DFT results

We ran r2SCAN on Al4CON2 (space group I-42m, No. 121) and found that its a-axis lattice thermal conductivity at 300 K (r2SCAN, phonon BTE) is 88.34 W m-1 K-1, its lattice thermal conductivity along the b axis at 300 K (BTE, r2SCAN) is 88.34 W m-1 K-1, its phonon thermal conductivity along the c axis at 300 K from r2SCAN Boltzmann transport calculations is 88.99 W m-1 K-1, its Λ_50 at 300 K (phonon BTE, r2SCAN) is 72.2 nm, its isotope-pure κ_ph at T = 300 K, averaged over directions (BTE, r2SCAN) is 88.67 W m-1 K-1 and its fractional four-phonon contribution to the inverse lifetime of heat-carrying phonons at 300 K from Boltzmann transport theory at the r2SCAN level is 4.1 %.
We ran r2SCAN on ZnPCl(20-21) (space group P6_3/mmc, No. 194) and found that its E_surf is 0.52 J m⁻².
We ran r2SCAN+rVV10 on the (001) surface of Cu2CdSiTe2Se2 (space group Fmm2) (remark: may be polar) and found that its E_surf is 0.96 J m⁻².
When La2MnHfO6 (space group P2_1/c, No. 14) is calculated with r2SCAN+U, the magnetic moment per atom is 0.00 μB per atom.